Within r²SCAN, Ga in place of Al at a Σ5 symmetric tilt grain boundary in FCC Al (boundary plane (210), tilt axis [001]) (0.18 nm² of boundary per Ga atom, tensile test along the boundary normal at T = 0 K, in-plane lattice constants held fixed, 32-site bicrystal, shortest in-plane dimension 4.0 Å, boundary separation 15 Å, zero strain at the length of the solute-free bicrystal) (remark: not fully relaxed) is found to have a radius of the largest void, to the nearest nucleus (at 18% strain) of 3.5 Å and a largest lateral slip between neighbouring atoms (at 18% strain) of 2.8 Å. P in place of Cu at a Σ5 symmetric tilt grain boundary in FCC Cu (boundary plane (210), tilt axis [001]) (0.14 nm² of boundary per P atom, tensile test along the boundary normal at T = 0 K, in-plane lattice constants held fixed, 30-site bicrystal, shortest in-plane dimension 3.6 Å, boundary separation 12 Å, zero strain at the length of the solute-free bicrystal) was studied in r²SCAN (remark: not fully relaxed), where its radius of the largest void, to the nearest nucleus (at 21% strain) equals 2.8 Å and its largest lateral slip between neighbouring atoms (at 21% strain) equals 2.1 Å. Within r²SCAN, the Σ11 (113)[1-10] symmetric tilt grain boundary in fcc Ir (loaded along the interface normal at 0 K with lateral lattice parameters held, 22-site bicrystal, 2.7 Å narrowest in-plane repeat, 13 Å between GBs, 450 eV cutoff, strain with respect to the clean bicrystal's length) (remark: not fully relaxed) is found to have a radius of the largest void, to the nearest nucleus (at 30% strain) of 3.2 Å and a largest lateral slip between neighbouring atoms (at 30% strain) of 4.0 Å.